Compound; Space group; System; Theory; Remark; Result; experiment
La₂Au₃AlSn₄; P4̄m2, #115; -; mTASK; -; calculated band gap 0.0 eV; -
NiAuIn₃; P2/m, #10; -; GGA-PBEsol; -; calculated band gap 0.0 eV; -
KBaP; F-43m; -2.4% biaxial strain in the (110) plane; HSE06; -; volume 36 Å³/atom; -
C₁₃H₉BrN₂O₂S; P2₁/c, #14; -; r²SCAN+D3(BJ)-ATM; -; formation energy -0.1 eV/atom; -
Ni3Ga; I4/mmm; -; HISS; -; volume 11 Å³/atom; -
Pt₃In; I4/mmm, #139; -; HSE12s; -; "elastic constant C13 204.9 GPa; elastic constant C33 248.7 GPa; elastic constant C44 75.22 GPa; Poisson's ratio (Hill average) 0.394; longitudinal speed of sound in a polycrystal 3.926 km/s; transverse speed of sound in a polycrystal 1.643 km/s"; -
LaBi₂; Cmce, #64; -; SevenNet-l3i5 (machine-learned potential); -; "shear modulus (Hill average) 14.62 GPa; Young's modulus (Hill average) 39.83 GPa; energy relative to the Cmcm structure 24.65 meV/atom; Poisson's ratio (Hill average) 0.362; longitudinal speed of sound in a polycrystal 2.726 km/s; transverse speed of sound in a polycrystal 1.266 km/s"; -
Hf₃Fe₄Al; R3̄m, #166; -; r²SCAN; -; formation energy -0.1 eV/atom; -
Cd₂Zn₃Se₃Te₂; R3m, #160; P = 1 GPa; GW (G0W0@r²SCAN); -; calculated band gap 1.0 eV; -
Cu₂GaAlO₄; P3̄m1, #164; biaxial ε∥ = +0.8%, (0001) plane; r²SCAN; -; "lattice constant a 2.931 Å; lattice constant c 11.37 Å; density 5.650 g/cm³; mean distance to the nearest neighbour 1.884 Å; shortest distance from Ga to its first shell of neighbours 1.979 Å; longest distance from Ga to its first shell of neighbours 1.979 Å"; -
W₂Mo₅Co; Pmmm, #47; -; HSE06; -; "density of states within about 0.2 eV of the Fermi level 0.418 states/eV per atom; spin polarisation near the Fermi level 19.80 %; largest spin moment on one atom 2.064 μB"; -
calcium indium sulfide; R3m, #160; -; LDA; -; formation energy -1.0 eV/atom; -
Hf₂Fe₂RhPdAl₂; P4̄m2, #115; -; HSE06; -; "density of states within about 0.2 eV of the Fermi level 0.137 states/eV per atom; spin polarisation near the Fermi level 99.33 %; largest spin moment on one atom 1.227 μB"; -
KCrS2O8; P-3; -; GGA-PBEsol; -; "elastic constant C44 21.78 GPa; largest spin moment on one atom 2.767 μB; magnetocrystalline anisotropy (positive for an easy axis) 0.001 meV/atom; magnetocrystalline anisotropy per volume (positive for an easy axis) 0.013 MJ/m³; orbital moment of the most magnetic element -0.038 μB; Poisson's ratio (Hill average) 0.155"; -
Ti₂PSe₂; R3̄m, #166; -; rev-vdW-DF2; -; volume 19 Å³/atom; -
Zn₃SnHg₂S₆; P1, #1; uniaxial strain ε = -2.4% along [100]; GGA-PBEsol; -; volume 23 Å³/atom; -
Ga₃B₂As₅; Imm2, #44; -; HSE06; -; volume 19 Å³/atom; -
NbRuCoPt; Pmmm, #47; (001) biaxial strain, ε∥ = +3%, ε⊥ = 0; r²SCAN; -; "mean distance to the nearest neighbour 2.736 Å; shortest distance from Nb to its first shell of neighbours 2.736 Å; longest distance from Nb to its first shell of neighbours 2.772 Å"; -
BaLiZnAl; R3m, #160; -; HSE06; doubtful: it includes the strain energy of another functional's geometry; formation energy -0.2 eV/atom; -
HgZn3S4; P3m1; +2% biaxial strain in the (0001) plane; HSE06; -; electron effective mass 0.17 m_e; -
zinc(II) sulfide; Pm3̄m, #221; -; LDA; -; calculated band gap 0.0 eV; ZnS (sphalerite, F-43m): band gap 3.6 eV (at Γ)
WTi₂Se₆; P6̄m2, #187; -; LDA; -; density of states within about 0.2 eV of the Fermi level 0.317 states/eV per atom; -
Hf4ZrS10; C2/m; -; r²SCAN+D3(BJ); -; "lattice constant a 13.30 Å; lattice constant b 3.630 Å; lattice constant c 13.87 Å; density 5.592 g/cm³; mean distance to the nearest neighbour 2.535 Å; β of the conventional cell 93.24 °"; -
Ti₅MoCo₄; P4/mmm, #123; biaxial ε∥ = +0.75%, (001) plane; EAM (force field); -; volume 15 Å³/atom; -
HfTi₂Cr₂N₅; R3m, #160; ordering with R3m symmetry, 10% of pairs unlike; r²SCAN; "not the ground state; doubtful"; volume 10 Å³/atom; -
Y₂TaMoCSi₂; Cm, #8; -; LDA; -; density of states within about 0.2 eV of the Fermi level 0.422 states/eV per atom; -
VPt3; Pmmn; -; HSE06; -; "transverse speed of sound in a polycrystal 2.033 km/s; elastic Debye temperature 280.3 K"; -
barium silicofluoride; R3̄, #148; cell parameters taken from SrSiF₆; sX-LDA; -; calculated band gap 10.0 eV; -
PbGe₇SeTe₇; Cm, #8; -; PET-OMat-S (machine-learned potential); without LO-TO splitting; highest zone-center phonon 180 cm-1; -
Hf₂SSe₃; P3m1, #156; (0001) biaxial strain, ε∥ = -3%, ε⊥ = 0; r²SCAN+D3(BJ); doubtful; energy relative to the unstrained cell 24.07 meV/atom; -
Hf3SSe3Te2; Cm; -2.25% uniaxial strain along [010]; r²SCAN+rVV10; -; "density of states within about 0.2 eV of the Fermi level 0.085 states/eV per atom; energy relative to the unstrained cell 4.822 meV/atom; uniaxial stress, positive in tension -2.327 GPa"; -
K₂ZnSnSe₄; I4̄2m, #121; -; GGA-PBEsol; -; "density 4.521 g/cm³; mean distance to the nearest neighbour 2.719 Å; lattice constant a 7.988 Å; lattice constant c 6.657 Å; mean distance from the K site to its 10 nearest neighbours 3.389 Å"; -